First-principles data

InGa5Te4S2 [Cm] was studied in HSE06+D3(BJ), where its formation energy equals -0.48 eV per atom.
The neutral Ti vacancy (V_{Ti}) (8-fold site) in Ti5P3 [P63/mcm] (32-atom supercell) was studied in r²SCAN, where its mean outward shift of the defect site's first shell of neighbours equals -0.031 Å and its largest shift of a host atom equals 0.125 Å.
a (110)-oriented K2VBr6 surface [C2/m] (t_film = 11.7 Å) was studied in HISS (remark: doubtful: this k-mesh is coarse for a metal), where its ionization potential equals 7.55 eV.
a (010)-oriented PdGa3Sn surface [P21/m] (t_film = 5.8 Å) was studied in HSE06 (remark: doubtful), where its density of states within about 0.2 eV of the Fermi level equals 0.312 states/eV per atom.
A neutral Au-on-Ga antisite (Au_{Ga}) in Au6Cu3Ga2 [P-1] (33-atom host supercell, chemical potentials taken from the elemental phases) was studied in PBEsol, where its formation energy equals 0.49 eV.
Ca2ZnGa7 [P-4m2] was studied in HSE06, where its density of states within about 0.4 eV of the Fermi level equals 0.188 states/eV per atom.
Within HISS, Co2Au10InSn3 [Cm] is found to have a computed band gap of 0.00 eV.
A Cu-on-Sn substitution (Cu_{Sn}) (6-fold site) in Sn3O4 [P21/c] (substitution level 1/12) was studied in PBE0-1/3, where its computed gap between filled and empty levels equals 0.000 eV, its net spin moment of the cell equals 1 μB and its largest spin moment on one atom equals 0.857 μB.
Within r²SCANh, a neutral Sr vacancy in SrAlVO5 [C2/c] (32-atom cell) is found to have a computed widest gap near the Fermi level of 1.866 eV, a computed gap between filled and empty levels of 0.000 eV, a net spin moment of the cell of 2 μB and a largest spin moment on one atom of 0.776 μB.
VCo2NiSi5 [P3m1] was studied in HSE06 (remark: doubtful: it includes the strain energy of another functional's geometry), where its formation energy equals -0.34 eV per atom.
The neutral Se vacancy (V_{Se}) (site 3 of 5) in Cd4Hg2Se5Te [Cm] (36-atom supercell) was studied in HSE06, where its computed widest gap near the Fermi level equals 1.083 eV and its computed gap between filled and empty levels equals 1.083 eV.
Within LDA, CaMg2AsP [Cmmm] (remark: doubtful: it includes the strain energy of another functional's geometry) is found to have a formation energy of -0.77 eV per atom.
Ba3CaO4 [Pm-3m] was studied in HSE06, where its computed band gap equals 3.43 eV.
Within PBEsol, HfPd14Ag [P4/mmm] is found to have a density of states within about 0.4 eV of the Fermi level of 1.136 states/eV per atom.
The neutral Ti vacancy (V_{Ti}) (site 3 of 3) in MgTi5 [P-6m2] (24-atom simulation cell, Ti-rich chemical potentials) was studied in PBEsol, where its formation energy equals 1.86 eV.
Within PBEsol, a Zn-on-Pt substitution (Zn_{Pt}) (site 3 of 3) in PtS [P42/m] (substitution level 1/16) is found to have a computed widest gap near the Fermi level of 0.386 eV and a computed gap between filled and empty levels of 0.386 eV. Experiment gives PtS (tetragonal, B17, P42/mmc) a band gap of 0.64 eV (polycrystal, thermal gap, p-type).